Computed values

orthorhombic V₅O₆(BO₃) in Cmc2₁ / r²SCAN+U / density of states effective mass for electrons 12 m0 / electron effective density of states (Nc) at room temperature 1.1e+21 per cm³ / energy offset of the next same-spin conduction band 0.00 eV / valence-band hole effective mass 13 m0 / valence band DOS mass 7.7 m0 / effective density of states in the valence band at room temperature 5.4e+20 per cm³
monoclinic La₂NiScO₆ in P2₁/c / r²SCAN+U / calculated smallest valence-to-conduction band separation at the same k-point 1.06 eV